| Crystal | System | Theory | Remark | Segregation energy from a substitutional site in bulk NiAl (negative if bound) [eV] |
|---|---|---|---|---|
| substitutional Ta at the Al site of the Σ5 (310)[001] symmetric tilt grain boundary in CsCl-type NiAl | solute at the Al site with the most free volume, 1 atom per 0.78 nm² | DFT (r2SCAN) | not checked against measurements | -0.39 |